MoWMnAl (No. 216)
functional: r²SCAN
electronic density of states near the Fermi level (within about 0.4 eV): 0.550 states/eV per atom
spin polarization P close to the Fermi level: 17.65 %
maximum site-projected spin moment: 3.733 μB

CoPtNi2 (No. 139)
functional: GGA-PBEsol
electronic density of states near the Fermi level (within about 0.4 eV): 1.335 states/eV per atom
spin polarization P close to the Fermi level: -56.24 %
maximum site-projected spin moment: 1.787 μB

V6Ga2C (No. 139)
functional: TASK
remark: doubtful: the average over energy may be far from the value at the Fermi level itself, and can even change the other way
electronic density of states near the Fermi level (within about 0.4 eV): 0.687 states/eV per atom

TaNb4C5 (R-3m), neutral Nb vacancy (site 2 of 2), 40-atom cell
functional: r2SCAN+SOC
electronic density of states near the Fermi level (within about 0.4 eV): 0.310 states/eV per atom

TiPt3Se8 (No. 164)
functional: rMS-RPBEl
remark: doubtful: the average over energy may be far from the value at the Fermi level itself, and can even change the other way
electronic density of states near the Fermi level (within about 0.4 eV): 0.227 states/eV per atom

CoNi7Si2Ge2 (No. 6), Ga_Si defect (next to 10 Ni), 1 of 4 replaced
functional: r2SCAN+rVV10
electronic density of states near the Fermi level (within about 0.4 eV): 0.458 states/eV per atom

ZrNb5N6 (No. 187), neutral V_N defect (site 3 of 3), cell size N_atoms = 48
functional: HSEsol
electronic density of states near the Fermi level (within about 0.4 eV): 0.230 states/eV per atom

Fe3Co4Si (No. 139), neutral V_Si defect, cell size N_atoms = 32
functional: GGA-PBEsol
electronic density of states near the Fermi level (within about 0.4 eV): 0.711 states/eV per atom
spin polarization P close to the Fermi level: -45.64 %
total magnetic moment per cell: 55.19 μB
maximum site-projected spin moment: 2.749 μB

Ti3WSi8 (No. 21), neutral V_Si defect (next to 5 Si, 4 Ti and 1 W), cell size N_atoms = 24
functional: HSE12s+SOC
electronic density of states near the Fermi level (within about 0.4 eV): 0.288 states/eV per atom

Pt2S3 (No. 166), neutral V_S defect (site 2 of 3), cell size N_atoms = 30
functional: r2SCAN+D3(BJ)+SOC
electronic density of states near the Fermi level (within about 0.4 eV): 0.295 states/eV per atom

Ga4PAsSb2 (No. 160), neutral As_Ga defect (next to 3 P and 1 Sb), cell size N_atoms = 32
functional: vdW-DF-cx
electronic density of states near the Fermi level (within about 0.4 eV): 0.071 states/eV per atom

Pd4CuIn3 (P4/mmm), Cd substituting for Pd (8-fold site), 1 in 16
functional: r²SCAN
electronic density of states near the Fermi level (within about 0.4 eV): 0.320 states/eV per atom

Y4SiPTe2 (No. 10), neutral V_Y defect (next to 2 P, 1 Si and 3 Te), cell size N_atoms = 32
functional: r²SCAN
electronic density of states near the Fermi level (within about 0.4 eV): 0.164 states/eV per atom

SrNbO3 (No. 167), neutral V_O defect, cell size N_atoms = 40
functional: optB88-vdW
electronic density of states near the Fermi level (within about 0.4 eV): 0.319 states/eV per atom

V5B2C (I4/mcm), neutral B interstitial, 32-atom cell
functional: MN15-L
electronic density of states near the Fermi level (within about 0.4 eV): 0.339 states/eV per atom

Hf4Pt3Au (No. 6), Hg_Au defect, 1 of 4 replaced
functional: r²SCAN
electronic density of states near the Fermi level (within about 0.4 eV): 0.578 states/eV per atom

TaMo2 (No. 139), Fe_Mo defect, 1 of 18 replaced
functional: r²SCAN
electronic density of states near the Fermi level (within about 0.4 eV): 0.501 states/eV per atom
spin polarization P close to the Fermi level: 12.07 %
total magnetic moment per cell: 1.376 μB
maximum site-projected spin moment: 2.437 μB

Ta3NbCo12 (No. 187), neutral Co_Ta defect (site 2 of 2), cell size N_atoms = 48
functional: r²SCAN
electronic density of states near the Fermi level (within about 0.4 eV): 0.833 states/eV per atom
spin polarization P close to the Fermi level: -56.32 %
maximum site-projected spin moment: 1.943 μB

HfTa3C4 (I4/mmm), neutral Ta vacancy (site 2 of 2), 32-atom cell
functional: MGGAC
electronic density of states near the Fermi level (within about 0.4 eV): 0.223 states/eV per atom

body-centered cubic V, Ni_V defect, 1 of 32 replaced
functional: r²SCAN
electronic density of states near the Fermi level (within about 0.4 eV): 1.476 states/eV per atom

Ti2In (No. 63)
functional: HSE
electronic density of states near the Fermi level (within about 0.4 eV): 0.599 states/eV per atom

Ba3Nb2S7 (I4/mmm), neutral S interstitial, 24-atom cell
functional: MS-B86bl
electronic density of states near the Fermi level (within about 0.4 eV): 0.262 states/eV per atom

Y5Ru2Au (No. 69), Pd_Au defect, 1 of 4 replaced
functional: vdW-DF3-opt1
electronic density of states near the Fermi level (within about 0.4 eV): 0.800 states/eV per atom

Ca2MgCu4Ga3 (C222), Au substituting for Cu (site 2 of 3), 1 in 12
functional: r²SCAN
electronic density of states near the Fermi level (within about 0.4 eV): 0.442 states/eV per atom